DFT results

Within HSE06 with spin-orbit coupling, CaZrSb [P4/nmm, no. 129] is found to have a HSE06 energy gap without minus with spin-orbit interaction of 0.00 eV.
SrHgSn [P6_3mc, no. 186] was studied in HSE06 with spin-orbit coupling, where its HSE06 energy gap without minus with spin-orbit interaction equals 0.00 eV.
BaAg2As2 [I4/mmm, no. 139] was studied in HSE06 with spin-orbit coupling, where its HSE06 energy gap without minus with spin-orbit interaction equals 0.00 eV.
Zr2AlSb3 [P-4m2, no. 115] was studied in HSE06 with spin-orbit coupling, where its HSE06 energy gap without minus with spin-orbit interaction equals 0.00 eV and its energy gap Eg from HSE06 neglecting spin-orbit interaction equals 0.00 eV.
Within HSE06 with spin-orbit coupling, laitakarite (Bi4Se3) is found to have a HSE06 energy gap without minus with spin-orbit interaction of 0.00 eV.